CoPtNi₄Cu₂ (P3m1, No. 156), 2:2 superlattice by GGA-PBE (remark: doubtful: differences from other cells or methods may come from unequal k-meshes, smearings or other settings) -> net magnetic moment 0.55 μB per atom
MnFeNi (I4mm, No. 107) by LDA (remark: doubtful) -> net magnetic moment 0.19 μB per atom
Ag₄CoCuSn₂ (Pm, No. 6), 2:2 superlattice by LDA -> net magnetic moment 0.15 μB per atom
WRu₂Co (P6̄m2, No. 187) by r²SCAN -> net magnetic moment 0.60 μB per atom
In2MnNi (P4/mmm) by GGA-PBE -> net magnetic moment 0.80 μB per atom
CrPI, 2D sheet by rev-vdW-DF2 -> net magnetic moment 0.67 μB per atom
Pr₂TaSbTe₂ (P4̄m2, No. 115), 1:1 superlattice by GGA-PBEsol -> net magnetic moment 0.91 μB per atom
Cr2RhCo (Fm-3m) by RPBE -> net magnetic moment 1.50 μB per atom
Mn₂Cd₂AsPI₂ (P3m1, No. 156), 2:2 superlattice by LDA (remark: doubtful: differences from other cells or methods may come from unequal k-meshes, smearings or other settings) -> net magnetic moment 0.99 μB per atom
MnFeNi₂Ge₂ (P6̄m2, No. 187), 2:2 superlattice by revPBE -> net magnetic moment 0.95 μB per atom
K₂Cu₂MnCdS₄ (P4̄m2, No. 115), 1:1 superlattice by TPSS -> net magnetic moment 0.50 μB per atom
FePtPdNi (Pmmm, No. 47) by GGA-PBE -> net magnetic moment 1.18 μB per atom